| Formula | Symmetry | Method | Remark | Formation enthalpy [eV atom⁻¹] |
|---|---|---|---|---|
| Zn6Ni3Rh2Co | Immm, No. 71 | PBEsol | - | -0.27 |
| Pd2La2SiAs | P-6m2, No. 187 | rev-vdW-DF2 | - | -1.06 |
| Sc4In2CN | P-3m1 | AM05 | doubtful: it includes the strain energy of another functional's geometry | -0.90 |
| BaZnO2 | Cmcm | r2SCAN+rVV10 | - | -2.32 |
| CdHg3SeTe3 | R3m | MS-B86bl | - | -0.27 |
| SnMoS2Te2 | C2, No. 5 | TM | doubtful: it includes the strain energy of another functional's geometry | -0.12 |
| ordered ZnSe0.6Te0.4 | Imm2, No. 44 | PBEsol | - | -0.55 |
| AuRhSc2 | P4/mmm, No. 123 | MACE-MPA-0 (machine-learned potential) | - | -0.90 |
| IrMnTe | F-43m, No. 216 | RPA@PBEsol | doubtful: it includes the strain energy of another functional's geometry | -0.16 |
| NbScO4 | F-43m, No. 216 | HSE06 | - | -3.14 |
| NiTaP | P63/mmc, No. 194 | LDA | - | -0.77 |
| K2Sn2Se5S | P1 | rev-vdW-DF2 | doubtful: it includes the strain energy of another functional's geometry | -0.65 |
| InSnNi2 | P4/mmm, No. 123 | SevenNet-l3i5 (machine-learned potential) | - | -0.06 |
| SiCl3 | R-3, No. 148 | r2SCAN+D3(BJ) | - | -1.37 |
| ZnMg3N | Pm-3m, No. 221 | r2SCAN | - | -0.38 |
| Hg4PbSe4Te | I-4m2, No. 119 | PBEsol | - | -0.19 |
| Cu2ZnAsS4 | I-42m | WC | doubtful: it includes the strain energy of another functional's geometry | -0.26 |
| Sn2Cu | Fm-3m, No. 225 | PBEsol | - | -0.01 |
| CaZr2Pt3 | P4/mmm | AM05 | - | -0.90 |
| AgLiS | Cmme, No. 67 | WC | doubtful: it includes the strain energy of another functional's geometry | -0.70 |
| PtTl2Br5Cl | I4mm, No. 107 | SCAN+rVV10 | - | -0.89 |
| CuLiF2 | R-3m, No. 166 | SevenNet-l3i5 (machine-learned potential) | - | -2.08 |
| LaZnGe2Si | I4mm | HSE06 | doubtful: it includes the strain energy of another functional's geometry | -0.34 |
| La2ZnN2 | I4/mmm, No. 139 | HSE06 | doubtful: it includes the strain energy of another functional's geometry | -0.98 |